formula & symmetry & case & theory & remark & net spin moment [μB/atom] \\
\hline
monoclinic intermetallic Fe$_{3}$Co$_{3}$NiPt & C2/m, no. 12 & - & HSE06 & doubtful: it relaxed to a cell whose proportions differ from the given one's by over 8% & 2.1 \\
Tb2BiO2 & I4/mmm & - & BEEF-vdW & - & 2.4 \\
TaCo2Ni & I-4m2 & (100) surface, 3.6 Å film & PBEsol & - & 0.3 \\
intermetallic Sc$_{4}$FeCo$_{3}$ & - & (100) film, ≈9-Å-thick layer, film plane {110} in the underlying cubic frame, outermost Co exchanged for Ru & r²SCAN & - & 0.4 \\
hexagonal intermetallic VPd$_{3}$ & P6$_{3}$/mmc, no. 194 & (0001) surface, 8.8 Å thick film & MVS & - & 0.4 \\
tetragonal magnesium manganese germanide (MgMnGe) & P4/nmm, no. 129 & (100) surface, 7.7 Å thick film & PBEsol & - & 0.7 \\
LiVSi$_{2}$O$_{6}$ clinopyroxene & C2/c, no. 15 & (001) surface, 9.9 Å thick film & HSE06 & - & 0.2 \\
tetragonal intermetallic MoMn$_{2}$Al & P4/mmm, no. 123 & - & vdW-DF-C09 & - & 0.1 \\
MnPt2Al & P4/mmm & (110) surface, 16.1 Å film & r²SCAN & not the ground state & 1.1 \\
orthorhombic chromium zirconium tantalum carbide (CrZrTaC$_{3}$) & Imm2, no. 44 & - & PBEsol & - & 0.3 \\
rhombohedral BaSrOsRhO$_{6}$ & R3, no. 146 & - & OFR2 & - & 0.3 \\
tetragonal iron aluminum boride (Fe$_{2}$AlB$_{2}$) & P4/mbm, no. 127 & (100) surface, 8.3 Å thick film & PBEsol & - & 0.4 \\
1T-Li$_{2}$NiO$_{2}$ & - & (0001) surface, 4.9 Å thick film & PBEsol & - & 0.4 \\
intermetallic Ta$_{2}$Nb & - & (10-10) film, ≈12-Å-thick layer, film plane {211} in the underlying cubic frame, outermost Ta exchanged for V & r²SCAN & - & 0.5 \\
monoclinic intermetallic Co$_{7}$Pt$_{3}$ & C2/m, no. 12 & - & PBEsol & - & 1.3 \\
Co2AlSi & P21 & - & N12 & - & 0.2 \\